{"formula": "Ge2SbGaTe5", "sg": "No. 156", "case": "+1.6% biaxial (0001) strain at constant perpendicular cell length", "xc": "GGA-PBE", "density of states within about 0.2 eV of the Fermi level [states/eV per atom]": 0.258}
{"formula": "bcc columbium", "xc": "r²SCAN", "density of states within about 0.2 eV of the Fermi level [states/eV per atom]": 1.436, "mean Fermi velocity [10⁵ m/s]": 5.844}
{"formula": "MgPbF6", "sg": "P4/mmm", "xc": "PW91", "density of states within about 0.2 eV of the Fermi level [states/eV per atom]": 0.337}
{"formula": "Ti3VSi4", "sg": "Pm", "xc": "r²SCAN", "density of states within about 0.2 eV of the Fermi level [states/eV per atom]": 0.501}
{"formula": "HfZr3C3N", "sg": "No. 160", "case": "+1.6% equibiaxial strain in (0001)", "xc": "rev-vdW-DF2", "density of states within about 0.2 eV of the Fermi level [states/eV per atom]": 0.157}
{"formula": "TiCoNiSi6", "sg": "No. 156", "case": "+1% strain applied along the [11-20] axis", "xc": "GGA-PBE", "density of states within about 0.2 eV of the Fermi level [states/eV per atom]": 0.267, "energy relative to the unstrained cell [meV/atom]": 0.536, "uniaxial stress, positive in tension [GPa]": 1.408}
{"formula": "Pb2Si3C3Sn2", "sg": "No. 160", "xc": "r²SCAN", "density of states within about 0.2 eV of the Fermi level [states/eV per atom]": 0.302}
{"formula": "KLaPt2Sb2", "sg": "No. 25", "xc": "GGA-PBE", "density of states within about 0.2 eV of the Fermi level [states/eV per atom]": 0.558}
{"formula": "praseodymium oxide chloride", "sg": "No. 129", "case": "+1.5% equibiaxial strain in (001)", "xc": "GGA-PBE", "density of states within about 0.2 eV of the Fermi level [states/eV per atom]": 3.934, "spin polarisation near the Fermi level [%]": 100, "largest spin moment on one atom [μB]": 1.955}
{"formula": "TiGe", "sg": "No. 194", "xc": "r²SCAN", "density of states within about 0.2 eV of the Fermi level [states/eV per atom]": 0.260}
{"formula": "Ba2PdWO6", "sg": "Fm-3m", "case": "on the lattice of Ba2NiWO6", "xc": "LDA", "density of states within about 0.2 eV of the Fermi level [states/eV per atom]": 0.287}
{"formula": "Pd3TeSe5", "sg": "No. 157", "xc": "rSCAN", "density of states within about 0.2 eV of the Fermi level [states/eV per atom]": 0.380}